## LuPb2(1 0 0) (I4/mmm, tetragonal), 11.5 Å film
WC results
workfunction: 3.58 eV

## RuCoNiAl(1 0 0) (I-4m2, tetragonal), 7.2 Å film
PBEsol results
workfunction: 4.68 eV